r2SCAN+rVV10 on rev-vdW-DF2 geometries predicts that an ordered monolayer of C6H6O (R-OH → RO* + H*, R = phenyl, H* on a surface anion) on clean (-111) surface of monoclinic ZrO$_2$ (Γ = 2.25 molecules nm⁻², 1/cell) (remark: this kind of calculation missed its lab check; such changes were mostly too negative) has a WF shift vs. uncoated substrate (flat-band vacuum-level step) of -0.48 eV.
r2SCAN+rVV10 on rev-vdW-DF2 geometries gives an ordered monolayer of the carboxylic acid C12H24O3 (R-COOH → RCOO* + H*, R = 11-hydroxyundecyl, H* on a surface anion) on bare GaN(10-10) (4.06 molecules per nm², 2 per cell) (remark: this kind of calculation missed its lab check; such changes were mostly too negative) a WF shift vs. uncoated substrate (flat-band vacuum-level step) of -0.21 eV.
r2SCAN+rVV10 on rev-vdW-DF2 geometries gives an ordered monolayer of the amine C6H7N (R-NH2 → RNH2*, R = phenyl) on bare ZrN(100) surface (Γ = 4.77 molecules nm⁻², 2/cell) (remark: this kind of calculation missed its lab check; such changes were mostly too negative; its size may be too small, as electrons may leak into the layer) a work function shift ΔΦ on coating of -0.73 eV.
rev-vdW-DF2 gives an ordered monolayer of the phosphonic acid C10H6F17O3P (R-PO(OH)2 → RPO3H* + H*, R = 1H,1H,2H,2H-perfluorodecyl, H* on a surface anion) on clean alpha-Al$_2$O$_3$ (1-102) (Γ = 2.05 molecules nm⁻², 1/cell) (remark: this kind of calculation missed its lab check; such changes were mostly too negative) a WF shift vs. uncoated substrate (flat-band vacuum-level step) of 0.60 eV.
optB88-vdW on rev-vdW-DF2 geometries gives an ordered monolayer of the carboxylic acid C5H10O2 (R-COOH → RCOO* + ½ H2, R = butyl) on clean Ir(111) (Γ = 5.24 molecules nm⁻², 1/cell) (remark: this kind of calculation missed its lab check; such changes were mostly too negative; noisy by about 0.05 eV) a work function shift ΔΦ on coating of -2.27 eV.
r2SCAN+rVV10 on rev-vdW-DF2 geometries predicts that an ordered monolayer of the carboxylic acid C13H26O2 (R-COOH → RCOO* + H*, R = dodecyl, H* on a surface anion) on clean hexagonal La$_2$O$_3$(0001) (Γ = 2.99 molecules nm⁻², 2/cell) (remark: this kind of calculation missed its lab check; such changes were mostly too negative; includes a rearrangement of the surface) has a WF shift vs. uncoated substrate (flat-band vacuum-level step) of -0.89 eV.
BEEF-vdW on rev-vdW-DF2 geometries gives an ordered monolayer of the phosphonic acid C6H6F9O3P (R-PO(OH)2 → RPO3H* + ½ H2, R = 1H,1H,2H,2H-perfluorohexyl) on bare Al(111) (2.9 molecules per nm², 1 per cell) (remark: this kind of calculation missed its lab check; such changes were mostly too negative; a thicker slab binds a little more weakly) a work function shift ΔΦ on coating of -0.32 eV.
r2SCAN+rVV10 on rev-vdW-DF2 geometries predicts that an ordered monolayer of the carboxylic acid C8H8O2 (R-COOH → RCOO* + ½ H2, R = benzyl) on clean Co(0001) (Γ = 3.17 molecules nm⁻², 1/cell) (remark: this kind of calculation missed its lab check; such changes were mostly too negative) has a work function shift ΔΦ on coating of -1.25 eV.
optB88-vdW on rev-vdW-DF2 geometries predicts that an ordered monolayer of the amine C18H39N (R-NH2 → RNH2*, R = octadecyl) on bare RuO$_2$(110) surface (Γ = 5.1 molecules nm⁻², 2/cell) (remark: this kind of calculation missed its lab check; r2SCAN+rVV10's magnetism here may be an artefact; such changes were mostly too negative; noisy by about 0.05 eV; without spin, though the layer may be magnetic) has a work function shift ΔΦ on coating of -2.30 eV.
optB88-vdW on rev-vdW-DF2 geometries predicts that an ordered monolayer of the carboxylic acid C3H6O2 (R-COOH → RCOO* + ½ H2, R = ethyl) on clean Ni(111) (Γ = 4.81 molecules nm⁻², 1/cell) (remark: this kind of calculation missed its lab check; such changes were mostly too negative; noisy by about 0.05 eV) has a work function shift ΔΦ on coating of -1.49 eV.
BEEF-vdW on rev-vdW-DF2 geometries predicts that an ordered monolayer of the sulfonic acid C12H26O3S (R-SO3H → RSO3* + ½ H2, R = dodecyl) on bare Cu(100) (5.26 molecules per nm², 2 per cell) (remark: this kind of calculation missed its lab check; such changes were mostly too negative) has a work function shift ΔΦ on coating of -0.39 eV.
r2SCAN+rVV10 on rev-vdW-DF2 geometries gives an ordered monolayer of the carboxylic acid C12H25NO2 (R-COOH → RCOO* + ½ H2, R = 11-aminoundecyl) on clean W(110) (Γ = 4.04 molecules nm⁻², 2/cell) (remark: this kind of calculation missed its lab check; such changes were mostly too negative; a carboxylate has bent over, and binds through its carbon too) a work function shift ΔΦ on coating of -2.35 eV.
BEEF-vdW on rev-vdW-DF2 geometries predicts that an ordered monolayer of the sulfonic acid C8H18O3S (R-SO3H → RSO3* + ½ H2, R = octyl) on clean Ag(111) (Γ = 4.63 molecules nm⁻², 1/cell) (remark: this kind of calculation missed its lab check; such changes were mostly too negative) has a work function shift ΔΦ on coating of -0.82 eV.
r2SCAN+rVV10 on rev-vdW-DF2 geometries predicts that an ordered monolayer of the sulfonic acid C12H26O3S (R-SO3H → RSO3* + H*, R = dodecyl, H* on a surface anion) on bare AlN(10-10) surface (Γ = 4.32 molecules nm⁻², 2/cell) (remark: this kind of calculation missed its lab check; such changes were mostly too negative) has a WF shift vs. uncoated substrate (flat-band vacuum-level step) of -0.55 eV.
BEEF-vdW on rev-vdW-DF2 geometries predicts that an ordered monolayer of the phosphonic acid C8H19O3P (R-PO(OH)2 → RPO3H* + H*, R = octyl, H* on a surface anion) on uncovered β-Ga$_2$O$_3$ (010) surface (Γ = 2.91 molecules nm⁻², 2/cell) (remark: this kind of calculation missed its lab check; such changes were mostly too negative; protons moved, so the layer isn't quite the equation's product; includes a rearrangement of the surface) has a WF shift vs. uncoated substrate (flat-band vacuum-level step) of -0.98 eV.
rev-vdW-DF2 gives an ordered monolayer of the carboxylic acid C13H23F3O2 (R-COOH → RCOO* + ½ H2, R = 12,12,12-trifluorododecyl) on clean Au(111) (Γ = 4.58 molecules nm⁻², 1/cell) (remark: this kind of calculation missed its lab check; such changes were mostly too negative; without the herringbone reconstruction) a work function shift ΔΦ on coating of 0.61 eV.
optB88-vdW on rev-vdW-DF2 geometries predicts that an ordered monolayer of the phosphonic acid C11H25O4P (R-PO(OH)2 → RPO3H* + ½ H2, R = 11-hydroxyundecyl) on clean Ta(110) (Γ = 3.72 molecules nm⁻², 2/cell) (remark: this kind of calculation missed its lab check; such changes were mostly too negative; noisy by about 0.05 eV) has a work function shift ΔΦ on coating of -2.31 eV.
optB88-vdW on rev-vdW-DF2 geometries gives an ordered monolayer of the sulfonic acid C8H18O3S (R-SO3H → RSO3* + H*, R = octyl, H* on a surface anion) on bare wurtzite ZnO(10-10) (2.98 molecules per nm², 1 per cell) (remark: this kind of calculation missed its lab check; such changes were mostly too negative) a WF shift vs. uncoated substrate (flat-band vacuum-level step) of 0.11 eV.
BEEF-vdW on rev-vdW-DF2 geometries gives an ordered monolayer of the aminosilane C10H12F5NSi (O-H* + R-SiMe2(NMe2) → O-SiMe2R* + HNMe2, R = pentafluorophenyl) on 4H-SiC(0001), with one OH on each top Si atom (2.44 molecules per nm², 1 per cell) (remark: this kind of calculation missed its lab check; on the hexagonally stacked one of this polytype's two terraces; such changes were mostly too negative; the uncoated slab has two close forms, which differ in work function) a WF shift vs. uncoated substrate (flat-band vacuum-level step) of 0.82 eV.
rev-vdW-DF2 predicts that an ordered monolayer of the aminosilane C12H29NSi (O-H* + R-SiMe2(NMe2) → O-SiMe2R* + HNMe2, R = octyl) on hydroxylated rutile SnO2(110), with 4.7 terminal OH and 4.7 bridging OH per nm² (Γ = 2.33 molecules nm⁻², 1/cell) (remark: this kind of calculation missed its lab check; sensitive to the slab's thickness; such changes were mostly too negative) has a WF shift vs. uncoated substrate (flat-band vacuum-level step) of -0.25 eV.
r2SCAN+rVV10 on rev-vdW-DF2 geometries predicts that an ordered monolayer of the carboxylic acid C7HF5O2 (R-COOH → RCOO* + ½ H2, R = pentafluorophenyl) on bare TiN(100) (3.2 molecules per nm², 2 per cell) (remark: this kind of calculation missed its lab check; such changes were mostly too negative) has a work function shift ΔΦ on coating of 1.38 eV.
BEEF-vdW on rev-vdW-DF2 geometries predicts that an ordered monolayer of the alcohol C4H10O (R-OH → RO* + H*, R = butyl, H* on a surface anion) on bare MgO(100) (3.25 molecules per nm², 2 per cell) (remark: this kind of calculation missed its lab check; such changes were mostly too negative; protons moved, so the layer isn't quite the equation's product) has a WF shift vs. uncoated substrate (flat-band vacuum-level step) of 0.01 eV.
r2SCAN+rVV10 on rev-vdW-DF2 geometries predicts that an ordered monolayer of the alkene C13H27N (Si-H* + R-CH=CH2 → Si-CH2CH2R*, R = 11-aminoundecyl) on hydrogen-terminated silicon (111) surface with a single hydrogen atom on every outermost silicon atom (Γ = 3.13 molecules nm⁻², 2/cell) (remark: this kind of calculation missed its lab check; such changes were mostly too negative) has a WF shift vs. uncoated substrate (flat-band vacuum-level step) of -1.39 eV.
r2SCAN+rVV10 on rev-vdW-DF2 geometries gives an ordered monolayer of the phosphonic acid C10H6F17O3P (R-PO(OH)2 → RPO3H* + ½ H2, R = 1H,1H,2H,2H-perfluorodecyl) on clean Re(0001) (Γ = 3.81 molecules nm⁻², 1/cell) (remark: this kind of calculation missed its lab check; such changes were mostly too negative) a work function shift ΔΦ on coating of -0.53 eV.
r2SCAN+rVV10 on rev-vdW-DF2 geometries predicts that an ordered monolayer of the phosphonic acid C7H9O3P (R-PO(OH)2 → RPO3H* + ½ H2, R = benzyl) on bare Mo(110) (4.09 molecules per nm², 2 per cell) (remark: this kind of calculation missed its lab check; such changes were mostly too negative) has a work function shift ΔΦ on coating of -1.87 eV.
BEEF-vdW on rev-vdW-DF2 geometries gives an ordered monolayer of the phosphonic acid C7H9O3P (R-PO(OH)2 → RPO3H* + H*, R = benzyl, H* on a surface anion) on clean (001) surface of monoclinic HfO$_2$ (Γ = 2.53 molecules nm⁻², 2/cell) (remark: this kind of calculation missed its lab check; such changes were mostly too negative; the surface may rebuild to a lower form; protons moved, so the layer isn't quite the equation's product; includes a rearrangement of the surface) a WF shift vs. uncoated substrate (flat-band vacuum-level step) of -1.76 eV.
r2SCAN+rVV10 on rev-vdW-DF2 geometries gives an ordered monolayer of the carboxylic acid C12H22O2 (R-COOH → RCOO* + H*, R = undec-10-enyl, H* on a surface anion) on bare anatase TiO2(101) (5.17 molecules per nm², 2 per cell) (remark: this kind of calculation missed its lab check; such changes were mostly too negative) a WF shift vs. uncoated substrate (flat-band vacuum-level step) of -0.33 eV.
rev-vdW-DF2 gives an ordered monolayer of the phosphonic acid C8H19O3P (R-PO(OH)2 → RPO3H* + ½ H2, R = octyl) on theta-TaN(0001) terminated by Ta (Γ = 4.48 molecules nm⁻², 1/cell) (remark: this kind of calculation missed its lab check; such changes were mostly too negative) a work function shift ΔΦ on coating of -3.46 eV.
BEEF-vdW on rev-vdW-DF2 geometries predicts that an ordered monolayer of the carboxylic acid C13H26O2 (R-COOH → RCOO* + ½ H2, R = dodecyl) on bare Nb(110) (5.21 molecules per nm², 2 per cell) (remark: this kind of calculation missed its lab check; such changes were mostly too negative; a carboxylate has bent over, and binds through its carbon too) has a work function shift ΔΦ on coating of -0.99 eV.
optB88-vdW on rev-vdW-DF2 geometries predicts that an ordered monolayer of the carboxylic acid C7HF5O2 (R-COOH → RCOO* + ½ H2, R = pentafluorophenyl) on clean Ru(0001) (Γ = 2.65 molecules nm⁻², 1/cell) (remark: this kind of calculation missed its lab check; such changes were mostly too negative; noisy by about 0.05 eV) has a work function shift ΔΦ on coating of -0.05 eV.
r2SCAN+rVV10 on rev-vdW-DF2 geometries predicts that an ordered monolayer of the sulfonic acid C8H18O3S (R-SO3H → RSO3* + H*, R = octyl, H* on a surface anion) on bare rutile GeO2(110) (3.74 molecules per nm², 2 per cell) (remark: this kind of calculation missed its lab check; sensitive to the slab's thickness; such changes were mostly too negative) has a WF shift vs. uncoated substrate (flat-band vacuum-level step) of -1.60 eV.
rev-vdW-DF2 predicts that an ordered monolayer of the thiol C6H6S (R-SH → RS* + H*, R = phenyl, H* on a surface anion) on bare tetragonal SrTiO3(001), TiO2-ended (3.3 molecules per nm², 1 per cell) (remark: this kind of calculation missed its lab check; such changes were mostly too negative) has a WF shift vs. uncoated substrate (flat-band vacuum-level step) of -0.01 eV.